wurtzite CdS (P63mc), Ir on Cd's site
functional: r2SCAN+rVV10
QTAIM charge of the Ir atom with the defect in the +3 charge state: 0.68 e
QTAIM charge of the Ir atom with the defect in the +2 charge state: 0.64 e
QTAIM charge of the Ir atom with the defect in the +1 charge state: 0.58 e
QTAIM charge of the Ir atom with the defect in the 0 charge state: 0.49 e

zinc-blende GaP, point defect Ir_{Ga}
functional: r²SCAN
remark: this charge state isn't settled
QTAIM charge of the Ir atom with the defect in the -2 charge state: -0.34 e

orthorhombic MgZnO2 (Pmc21, No. 26), point defect Ir_{Zn}, ordered alloy
functional: r²SCAN
remark: this charge state isn't settled
QTAIM charge of the Ir atom with the defect in the -1 charge state: 0.27 e